Computed values

gas-phase proton-transfer reaction SiH(CH3)2(OH) + H2O → SiH(CH3)(OH)2 + CH4
functional: ωB97M-V//ωB97X-D3(BJ)
remark: this method missed its lab check on activation energies
ΔH‡ (298 K, singlet path, vs. separated reactants): 161.4 kJ/mol

gas-phase proton-transfer reaction NiCl2 + PH3 → Ni(PH2)Cl + HCl
functional: r2SCAN-D4//ωB97X-D3(BJ)
remark: the same calculation in ωB97M-V missed its lab check on activation energies; the saddle lies below the separated products
TS enthalpy relative to isolated reactants (triplet surface, T = 298 K): 62.1 kJ/mol